DFT results

With MACE-MPA-0 (machine-learned potential), we obtain for a neutral Np vacancy defect in neptunium hexaboride in #123 (in the boron-rich limit, using a cell of 28 atoms) an E_f of 0.70 eV.